{"formula": "CuAg5As2S8", "sg": "C2, monoclinic", "case": "under 1 GPa pressure", "xc": "DFT (PBEsol)", "remark": "doubtful: the gap is so narrow that the bands may be crossed or inverted", "calculated minimum direct band gap [eV]": 0.139}
{"formula": "Au2Ga2S3Te", "sg": "C2, monoclinic", "xc": "PBEsol+D3(BJ)", "calculated minimum direct band gap [eV]": 0.934}
{"formula": "SrPbSn2O6", "sg": "I-42m", "xc": "r2SCANh", "calculated minimum direct band gap [eV]": 3.550, "median of the optical transition energies [eV]": 8.893}
{"formula": "α-sodium monouranate", "case": "applied [010]–[100] shear of +4.5%", "xc": "DD-r2SCANH+SOC", "calculated minimum direct band gap [eV]": 4.860}